TiN on 1.2 nm HfO2 and 0.5 nm SiO2, oxygen plane with 3 C; drift-diffusion with the PBEsol barrier (HSE06 oxide band edges); gate-source threshold voltage 0.394 V; 2D carrier density in the channel 6.27 10¹²/cm²